Ag4In4S5Se3 in P1, no. 1; hybrid DFT (HSE06); energy of mixing from AgInS2 and AgInSe2 in the Pna21 structure: 4.015 meV/atom
Ag2In2Se3S in Pc; hybrid DFT (HSE06); energy of mixing from AgInS2 and AgInSe2 in the Pna21 structure: 0.642 meV/atom